DFT results

PET-OMat-S (machine-learned potential) run on SmAgO3 [Pm-3m] (remark: without LO-TO splitting) finished: highest optical phonon frequency at Γ = 716 cm⁻¹
PET-OMat-S (machine-learned potential) run on Ti2CoNi [I4/mmm] (remark: without LO-TO splitting) finished: highest optical phonon frequency at Γ = 293 cm⁻¹
DFT (PBEsol) run on Mn3PbGe2 [P6/mmm] (remark: without LO-TO splitting) finished: highest optical phonon frequency at Γ = 313 cm⁻¹
DFT (PBEsol) run on Cu2InAlO4 [P2/m], at p = 1.5 GPa (remark: without LO-TO splitting) finished: highest optical phonon frequency at Γ = 710 cm⁻¹
PET-OMAD-S (machine-learned potential) run on Sr4Mg4SnSb3 [Pm] (remark: without LO-TO splitting) finished: highest optical phonon frequency at Γ = 224 cm⁻¹
PET-OMat-S (machine-learned potential) run on Fe14CoIn [Cmmm] (remark: without LO-TO splitting) finished: highest optical phonon frequency at Γ = 354 cm⁻¹
EAM (force field) run on MgTaCo6 [P4/mmm] (remark: without LO-TO splitting) finished: highest optical phonon frequency at Γ = 421 cm⁻¹
PET-OMat-S (machine-learned potential) run on Ni2AuTe6 [P-31m] (remark: without LO-TO splitting) finished: highest optical phonon frequency at Γ = 205 cm⁻¹
DFT (PBEsol) run on CaIn2GeO6 [R-3] (remark: without LO-TO splitting) finished: highest optical phonon frequency at Γ = 598 cm⁻¹
DFT (PBEsol) run on Na2ZnSiSe4 [I-42m] (remark: without LO-TO splitting) finished: highest optical phonon frequency at Γ = 429 cm⁻¹
SevenNet-0 (machine-learned potential) run on PtCu5 [C2/m] (remark: without LO-TO splitting) finished: highest optical phonon frequency at Γ = 222 cm⁻¹
PET-MAD-S 1.6 (machine-learned potential) run on Cd2ZnS2Se [P3m1], at p = 3 GPa (remark: without LO-TO splitting) finished: highest optical phonon frequency at Γ = 323 cm⁻¹